Calculated properties

r2SCAN run on Al5Ir2Ba (Immm), 193Ir Mössbauer spectroscopy finished: nuclear quadrupole splitting of Ir = 1.02 mm/s, principal EFG component Vzz at the Ir site = 6.57 ×10²¹ V/m², ηQ(Ir) = 0.21
r2SCAN + SOC run on Ni9MnTa2 (P4/mmm) finished: MCA constant = -0.45 MJ/m³, magnetic anisotropy energy (MAE) = -0.39 meV per magnetic atom
r2SCAN run on AuCu3La2Ge4 (P-4m2), 197Au Mössbauer spectroscopy finished: nuclear quadrupole splitting of Au = -0.64 mm/s, principal EFG component Vzz at the Au site = -6.04 ×10²¹ V/m², ηQ(Au) = 0.00
r2SCAN + SOC run on RuO2F (Pnna) finished: orbital magnetic moment of ruthenium with spins along the b axis = -0.013 μ_B, orbital magnetic moment of oxygen with spins along the b axis = 0.001 μ_B, μ_orb of Ru (spins ∥ c) = -0.015 μ_B, μ_orb of O (spins ∥ c) = -0.003 μ_B